Simulation summary

Q: What does rev-vdW-DF2 give for the reaction CHC* → C2* + H* on Ru(0001)?
A: The C-H distance in the transition state (breaking bond) is 1.60 Å, the magnitude of the transition state's imaginary frequency (rigid slab) is 955 cm-1, the net Bader charge on the adsorbate in the transition state is -0.89 e and the zero-point correction to the forward barrier is -0.15 eV.

Q: What does rev-vdW-DF2 give for cyclo[C(CHCH)CHCHCHCHCH]_ad + O_ad → cyclo[C(CCH)CHCHCHCHCH]_ad + OH_ad on the (110) surface of Mo?
A: The C-H distance in the transition state (breaking bond) is 1.59 Å, the H-O distance in the transition state (forming bond) is 1.21 Å, the magnitude of the transition state's imaginary frequency (rigid slab) is 1582 cm-1, the net Bader charge on the adsorbate in the transition state is -2.63 e and the zero-point correction to the forward barrier is -0.15 eV.

Task: estimate the rev-vdW-DF2 result for CH3CH2C(O)CHCHC* + O* -> CH3CHC(O)CHCHC* + OH* on Rh (211).
Answer: C-H distance in the transition state (breaking bond) 1.45 Å, H-O distance in the transition state (forming bond) 1.21 Å, magnitude of the transition state's imaginary frequency (rigid slab) 1298 cm-1, net Bader charge on the adsorbate in the transition state -1.27 e and zero-point correction to the forward barrier -0.18 eV

Task: estimate the rev-vdW-DF2 result for the reaction CH2CC(O)CCHCHC* + O* → CHCC(O)CCHCHC* + OH* on Ir(111) (remark: close to its periodic image, so may depend on the cell's size; a much lower path may exist).
Answer: C-H distance in the transition state (breaking bond) 1.28 Å, H-O distance in the transition state (forming bond) 1.33 Å, magnitude of the transition state's imaginary frequency (rigid slab) 1249 cm-1, net Bader charge on the adsorbate in the transition state -1.26 e and zero-point correction to the forward barrier -0.15 eV